At the DFT-HSE06 level, Cd4AsP3 in P21 shows a calculated electronic band gap of 1.01 eV. According to DFT-r2SCAN, tetragonal As4MgTb4Te in I-4 has a bulk modulus of 74 GPa. According to full matrix elements in PBEsol, on HSE06's bands, Mg5CdS6 in C2/m has a hole mobility μ_h (full matrix elements) of 39 cm² V⁻¹ s⁻¹. At the DFT-HSE06 level, rhombohedral CaSb2Te4 in R-3m shows a calculated electronic band gap of 0.88 eV. At the full matrix elements in PBEsol, on HSE06's bands level, rhombohedral O2RbTl in R-3m (carriers: electrons) shows an electron mobility calculated with full electron–phonon matrix elements of 180 cm² V⁻¹ s⁻¹. According to a model fitted to full electron-phonon transport (PBEsol, on bands fitted to HSE06's), TlInF6 in Pmn21 (carriers: electrons) has a peak directionally averaged thermoelectric power factor for electrons, predicted by a model fit to full matrix elements of 1.4 μW/(cm K²). According to Boltzmann equation in r2SCAN, monoclinic Ag2Pd3Se4 in P2_1/c (temperature: 300) (remark: without scattering by electrons) has a r2SCAN BTE lattice thermal conductivity at 300 K, averaged over x, y and z of 1.21 W/(m K), a minimum over directions of the lattice thermal conductivity κ_l at 300 K from r2SCAN Boltzmann transport of 1.09 W/(m K) and a highest-to-lowest directional ratio of lattice thermal conductivity κ_l at 300 K obtained by solving the BTE with r2SCAN force constants of 1.31. According to r2SCANh, of the electrons alone, at long wavelengths, Y2O2Te in I4/mmm has an optical birefringence of 0.278 and a RI of 2.450. At the r2SCAN+rVV10 level, the (1 1 0) cubic Mg4O3Sc4 surface in F-43m shows a surface energy per unit area of 0.69 J/m². According to DFT-r2SCAN, orthorhombic GaInNi2 in Pmm2 (spin-orbit: if heavy) has a r2SCAN resistivity of a square wire of width 8 nm at 300 K, including any spin-orbit correction of 7.4 μΩ-cm. At the r2SCAN+rVV10 level, a (0 1 0)-oriented surface of claudetite (As2O3) in P2_1/c shows a surface energy per unit area of 0.16 J/m². At the r2SCAN+U level, orthorhombic NiO6Pd3 in Pmc2_1 shows a G-modulus of 52 GPa and a tensile modulus of 142 GPa. According to DFT-HSE06, tetragonal AgAl2SbTe2 in I-4m2 has a calculated electronic band gap of 1.39 eV. According to DFT-r2SCAN, AgZn2AlSe4 in I-42m has a formation energy of -0.79 eV per atom. At the DFT-r2SCAN level, tetragonal HgTlZn10 in I4_1/amd shows a crystal density of 8.72 g cm⁻³, a ΔE vs. competing phases of 54 meV/atom, a cohesive energy of the solid of 1.39 eV per atom and a total density of states (TDOS) at E_F of 0.23 per eV per atom. According to Boltzmann equation in r2SCAN+rVV10, orthorhombic AlAsMgSe in Pmn2_1 (temperature: 300) has a r2SCAN BTE lattice thermal conductivity at 300 K, averaged over x, y and z of 22.23 W/(m K), a lowest directional κ_L at 300 K (r2SCAN+vdW) of 17.8 W/(m K), a highest-to-lowest directional ratio of lattice thermal conductivity κ_l at 300 K obtained by solving the BTE with r2SCAN force constants of 1.53, a r2SCAN BTE mode-averaged phonon linewidth normalized by frequency at 300 K of 0.52 % and a relative coherence contribution to the lattice thermal conductivity at 300 K (BTE, r2SCAN) of 0.25 %. At the DFT-PBEsol level, monoclinic Ru6ThY2 in C2/c shows a formation energy of -0.27 eV per atom. According to DFT-r2SCAN, orthorhombic GaMnY in Pnma has a largest local moment of 3.92 Bohr magnetons, a μ_0M_s of 0.00 T, a magnitude of the spin polarization at the Fermi level of 0.00 % and a magnetic energy difference ΔE = E_other − E_FM (lowest-energy other order) of -71 meV per magnetic atom. According to DFT-r2SCAN, Sn2O in R-3m has a formation energy of -0.55 eV per atom. According to phonons alone in r2SCAN, at 300 K, cubic N4Sc3Zr in Pm-3m (spin-orbit: if heavy) has an intrinsic (phonon-limited) resistivity ρ_e-ph at T = 300 K (r²SCAN plus SOC correction, if any) of 11.74 μΩ-cm and a r2SCAN electron mean free path at 300 K, including any spin-orbit correction of 16.4 nm. According to harmonic phonons (r2SCAN, with PBEsol+U's Born charges), tetragonal CoS2Zn in P-4m2 has a r2SCAN wavenumber of the lowest Γ-point optical phonon (negative when imaginary) of 104 cm⁻¹, a largest vibrational wavenumber at the Brillouin-zone centre (r2SCAN, LO shift omitted) of 337 cm⁻¹, a softest cell-doubling zone-boundary phonon in r2SCAN (imaginary frequencies given as negative) of 72 cm⁻¹, a largest imaginary phonon frequency (r2SCAN, given as negative, 0 if none) of 0 cm⁻¹, a r²SCAN maximum phonon frequency ω_max of 356 cm⁻¹ and a r²SCAN mean phonon frequency of 224 cm⁻¹. According to r2SCAN, for the best-conducting or the mean polarisation, cubic AuCa in Pm-3m (remark: above a zero of ε1 at 2.31 eV that is too damped to count) has an E_pl of the lowest plasmon mode (best-conducting or average polarization) of 10.83 eV. At the r2SCAN+U level, delafossite CuO2Y in R-3m shows a net spin moment of 0.00 μB/atom. According to r2SCAN+rVV10, orthorhombic BiO2Rb in Pbcm has a G-modulus of 13 GPa and a tensile modulus of 32 GPa.